First-principles data

reconstructed hydroxylated tetragonal SrTiO3(001) with SrO termination, μ2-OH bridging two Sr plus lattice OH, after substitution of 6.6 OH/nm² by Cl, reaction OH(surface) + HCl(g) → Cl(surface) + H2O(g), 1.21 nm^2 surface supercell by rev-vdW-DF2//r²SCAN+rVV10 (remark: not checked against measurements; a rebuilt layer, which a real surface needn't reach) → average ΔE of reaction over the coverage range from zero to the present coverage -0.66 eV, mean differential reaction energy over the coverage step from 5.0 per nm² to this coverage -0.44 eV